DFT results

Task: estimate the rev-vdW-DF2 result for Ga in place of one Mo atom 2.3 Å below the Mo/Si-terminated tetragonal MoSi2(110) surface.
Answer: height of Ga above the clean surface's top atoms -1.69 Å, displacement of Ga from the lattice site 0.62 Å, distance from Ga to the nearest Si 2.66 Å, distance from Ga to the nearest Mo 2.75 Å, Bader charge of Ga 0.24 e and largest displacement of a host atom 0.60 Å

Q: What does binary-encounter-Bethe (BEB) theory on Hartree-Fock orbitals with an ωB97M-V threshold give for gaseous MnOBr2 (name: dibromooxomanganese) (remark: not checked against measurements; its ionization threshold is unsure; Hartree-Fock's electronic state may differ from DFT's)?
A: The electron-impact ionization rate coefficient (Maxwellian electrons, kT = 2 eV) is 2.4e-16 m³/s, the electron-impact ionization rate coefficient (Maxwellian electrons, kT = 3 eV) is 2.3e-15 m³/s, the electron-impact ionization rate coefficient (Maxwellian electrons, kT = 5 eV) is 1.6e-14 m³/s and the electron-impact ionization rate coefficient (Maxwellian electrons, kT = 10 eV) is 8.2e-14 m³/s.

Q: What does r²SCAN on r²SCAN+rVV10 geometries give for a Ti atom (bonded to 4 Cl, and to O of the surface) of intact adsorbed TiCl4 on a-Al₂O₃ (7.2 F/nm²) (adsorbate coverage of 0.90 per nm²) (remark: one small patch, and a learned potential made the glass; the surface is metastable, as it has a lower form; partly dissociated, with a bond stretched by over 18%; a bond of the surface opens; less sure, as electrons probably drifted into a level that the hole pulls down)?
A: The Bader charge of Ti (with the core hole, counting its charge) is 1.84 e and the adsorbate's gain of Bader electrons with the core hole (which overstates the charge transfer) is 0.42.

Q: What does HSE06 give for a W-on-Al substitution (W_Al) in InAl₇N₈ (space group Cm, #8) (ordered compound, not a random alloy, Wyckoff site 4b, 4 × N at d_avg = 1.90 Å) (remark: spin-orbit coupling matters here, and is left out; less sure for a partly filled d or f shell; the host's gap may be too narrow)?
A: The transition level above valence band (+3/+2) is 1.57 eV, the transition level below conduction band (+3/+2) is 2.98 eV, the transition level above valence band (+2/+1) is 2.21 eV, the transition level below conduction band (+2/+1) is 2.34 eV, the transition level above valence band (+1/0) is 3.64 eV and the transition level below conduction band (+1/0) is 0.91 eV.

Q: What does LDA give for yttrium-doped wurtzite GaN (16.7% of cation sites) ((0001) layer under equibiaxial strain of +2%, one Ga₄₀Y₈N₄₈ special quasi-random cell, domain-wall-free polarity inversion through the h-BN-like layered structure) (remark: the same calculation in r2SCAN+rVV10 missed its lab check; real films switch at far lower fields)?
A: The intrinsic coercive field from the path's steepest slope (forward) is 30.3 MV/cm and the intrinsic coercive field from the path's steepest slope (backward) is 30.4 MV/cm.

Q: What does ωB97M-V/C-PCM//B3LYP-D4 give for the aqueous cleavage of the Ge-O bond of GeH2(GeH3)-OH (a cluster model of germanium) by HCl (3 further explicit waters, etchant at 1 mol/L, its parts already together, associative path) (remark: this method missed its lab check; the change with temperature is unreliable)?
A: The log10 of the Eyring rate per bond in s⁻¹ (80 °C, 1 mol/L of preassociated etchant) is 7.8.

Task: estimate the one-shot HSE06 on r²SCAN+rVV10 orbitals and geometries result for a free-standing (100) film of 8 cation layers cut from polar orthorhombic (Pca21) Hf0.5Zr0.5O2 (polar axis c, Hf and Zr in alternate planes, bare) (remark: not checked against measurements; the k-mesh can miss a band edge).
Answer: electron affinity (from the bulk band edge, polarization's positive face) 2.80 eV and electron affinity (from the bulk band edge, polarization's negative face) 3.09 eV

Task: estimate the B3LYP-D4/C-PCM result for the intermediate in the aqueous cleavage of the Si-O bond of Si(NH2)3-OSiH3 (a cluster model of silicon oxynitride) by OH⁻ (3 further explicit waters, etchant at 1 mol/L, associative path; at this point: adduct).
Answer: Si-O distance (bond to the leaving group) 1.804 Å

Q: What does r²SCAN+rVV10 give for the reaction HfCpCl3 → Hf(C5H5)Cl2* + Cl* (HfCpCl3 = trichloro(cyclopentadienyl)hafnium) on amorphous Ta₂O₅ film surface with an areal OH density of 4.7/nm² (lateral cell area: 1.27 nm²) (remark: one patch of a glass that a learned potential made; the slab has a lower form)?
A: The length of the new Hf-O bond in the product is 1.97 Å and the length of the new Cl-Ta bond in the product is 2.53 Å.

Task: estimate the r²SCAN+rVV10 result for the reaction Hf(NEtMe)4 → C12H31HfN4* + H* (by C-H scission; Hf(NEtMe)4 = tetrakis(ethylmethylamido)hafnium) at a full inhibitor layer of 3-hexyne (bound by hexyne → C6H9* + ½ H2; 2.7 per nm²) on bare Cu(111) (1.48 nm² cell) (remark: not checked against measurements; an unconfirmed saddle; the inhibitors move aside, over an unknown barrier).
Answer: transition-state energy (relative to the separated reactants) 0.77 eV, activation barrier (from the adsorbed state) 1.58 eV and shift of the transition-state energy by the inhibitor (inhibited less uninhibited surface, each at its best site) 2.10 eV

Q: What does HSE06 on r²SCAN geometries give for a Ga atom (bonded to 4 O at 1.82 to 1.89 Å) in amorphous In-Ga-Zn oxide (In:Ga:Zn = 5:1:6) (defect-free, quenched sample 4) (remark: such values missed their lab check; a learned potential made the glass)?
A: The quadrupole coupling C_Q of ⁷¹Ga is 9.4 MHz.

Q: What does PBEsol on rescaled RPBE geometries give for B in an interstitial position (Bᵢ) in cobalt (space group Fm3̄m, #225) (FM, most stable site, B with 6 Co neighbors, B chemical potential from B₂H₆/H₂) (remark: the same calculation in RPBE missed its lab check on heats of solution)?
A: The solution energy (without zero-point energy) is 0.25 eV and the solution energy (with zero-point energy from RPBE) is -0.07 eV.

Q: What does scalar-relativistic Hartree-Fock give for the N + Pt system (two neutral atoms in free space) (zero of energy at infinitely separated atoms, lowest electronic state obtained) (remark: not checked against measurements; lacks spin-orbit coupling, which matters here)?
A: The interaction energy (0.8 Å apart) is 143.5 eV, the interaction energy (0.9 Å apart) is 82.13 eV, the interaction energy (1 Å apart) is 47.41 eV, the interaction energy (1.1 Å apart) is 27.22 eV, the interaction energy (1.2 Å apart) is 15.26 eV and the interaction energy (1.3 Å apart) is 8.261 eV.

Q: What does ωB97X-D3(BJ) give for gaseous GeMe3I⁺ (doublet, cation of: iodotrimethylgermane)?
A: The zero-point energy is 3.025 eV.

Task: estimate the rev-vdW-DF2//r²SCAN+rVV10 result for the etch reaction HfF4(s) + 3 CH4(g) → HfF(CH3)3(g) + 3 HF(g) of bulk HfF₄ crystal (space group C2/c) (remark: only r2SCAN+rVV10 has a lab check's verdict).
Answer: overall reaction energy per atom removed 9.03 eV

Q: What does r²SCAN ΔSCF on r²SCAN+rVV10 geometries give for a C atom (bonded to 3 H and C; 0.9 Å above the adsorbate-free surface's top heavy atom) of intact adsorbed iPrOH on dehydrated amorphous SiO₂ with strained, exposed Si sites and 1.4 free OH/nm² (adsorbate coverage of 0.69 per nm²) (remark: not checked against measurements; one small patch, and a learned potential made the glass; the surface is metastable, as it has a lower form; at best metastable, as a reacted form is lower)?
A: The core-level C 1s binding-energy shift (relative to C bonded to 3 H and C in gaseous iPrOH) is 0.68 eV, the initial-state part of the C 1s shift (relative to C bonded to 3 H and C in gaseous iPrOH) is 1.45 eV and the final-state (screening) part of the C 1s shift (relative to C bonded to 3 H and C in gaseous iPrOH) is -0.77 eV.

Q: What does transition-state theory on r²SCAN+rVV10 give for the reaction GeH4(g) + Cl* → GeH3* + HCl(g) (exchange with a surface group; the two bonds swap partners) at a surface Ge atom next to Ge on Cl-covered Si(001)-2×1 (2.36 nm² cell) (remark: not checked against measurements)?
A: The log10 of the rate of crossing the barrier in s⁻¹ (from the gas at 1 Torr, per free site, 400 °C) is -7.5, the log10 of the rate of crossing the barrier in s⁻¹ (from the gas at 1 Torr, per free site, 600 °C) is -5.0, the log10 of the rate of crossing the barrier in s⁻¹ (from the gas at 1 Torr, per free site, 800 °C) is -3.4 and the log10 of the rate of crossing the barrier in s⁻¹ (from the gas at 1 Torr, per free site, 1000 °C) is -2.3.

Q: What does scalar-relativistic r²SCAN give for an isolated pair of neutral In and Hf atoms (lowest electronic state found, spin-unrestricted)?
A: The expectation value of S² (2.6 Å apart) is 4.02.

Task: estimate the a mean-field microkinetic model on rev-vdW-DF2 (worse than guessing on published processes) result for thermal ALD of CuAl2 on Al-terminated θ-CuAl2(001) from [Cu(iPr-amd)]2, then Al(CH3)2Cl, then H2 (doses: 10 Pa for 2 s then 100 Pa for 10 s then 100 Pa for 10 s, with 5 s purges, iPr-amd: N,N'-diisopropylacetamidinate) (remark: this model missed its lab check; the precursor already loosens a ligand as it lands; the model has no sink for the precursor's carbon, so any that stays limits growth; saturation is unsure, as dense layers rebuild the surface; no growth of CuAl2, with solid AlN favoured; that may be false, as this functional puts deposition too far uphill; not yet steady).
Answer: net Al growth per cycle (300 °C) 0.00 atoms/nm² and net Cu growth per cycle (300 °C) 0.00 atoms/nm²

Q: What does ωB97M-V//ωB97X-D3(BJ) give for the gas-phase ion-pair formation e⁻ + Sn(OH)(dmamp) → Sn(dmamp)⁺ + OH⁻ + e⁻ (dmamp: 1-dimethylamino-2-methyl-2-propoxo) (remark: not checked against measurements)?
A: The thermochemical threshold energy at 0 K is 7.82 eV.

Task: estimate the r²SCAN+rVV10 result for rocksalt-structured AlN with 16.7% of its cation sites taken by Mg and 16.7% by Si (0 GPa, Al₃₂Mg₈Si₈N₄₈ quasirandom supercell, single configuration).
Answer: mean Bader charge of Al 2.54 e, mean Bader charge of Si 3.14 e, mean Bader charge of Mg 1.71 e and mean Bader charge of N -2.50 e

Q: What does r²SCAN+rVV10 give for the reaction MoO2Cl2 → MoO2Cl2* (between the inhibitors) at a full inhibitor layer of butylamine (bound by BuNH2 → C4H10N* + ½ H2; 5.6 per nm²) on clean TiN(100) surface (lateral cell area: 1.78 nm²) (remark: not checked against measurements; the top may be a constrained point on the way into the layer)?
A: The transition-state energy (relative to the separated reactants) is -0.45 eV and the activation barrier (from the adsorbed state) is 0.21 eV.

Q: What does a mean-field microkinetic model on r²SCAN+rVV10//rev-vdW-DF2 (worse than guessing on published processes) give for thermal ALD of Rh on the Rh(111) surface from alternating pulses of [RhCl(PF₃)₂]2 and HCOOH (doses: 10 Pa for 2 s then 100 Pa for 10 s, with 5 s purges) (remark: this model missed its lab check; the slab's lower magnetic state isn't used)?
A: The lowest temperature of the ALD window (scanned from 50 to 400 °C) is 175 °C and the highest temperature of the ALD window (scanned from 50 to 400 °C) is 400 °C.

Q: What does PBE0-D3(BJ) give for the gas-phase reaction BiH2(iBu) → BiH3 + Me2C=CH2 (remark: not checked against measurements)?
A: The reaction enthalpy at 298 K is 87.3 kJ/mol and the reaction entropy at 298 K and 1 bar is 148 J/(mol K).